| crystal | space group | case | theory | result |
|---|---|---|---|---|
| MgCdSSe(010) slab | Pm, #6 | 6.2 Å film | HSE06 | mean nearest-neighbour distance 2.453 angstrom; distance between the top and bottom atomic planes of the slab 4.466 angstrom; min. internuclear distance 2.370 angstrom |
| Hf<sub>2</sub>SnSe<sub>5</sub>Te | Cm, #8 | sheet, 1 layer | HSE06+D3 | mean nearest-neighbour distance 2.661 angstrom; thickness d from the bottommost to the topmost atom 3.352 angstrom; a 3.809 angstrom; cell parameter along the b axis 19.98 angstrom |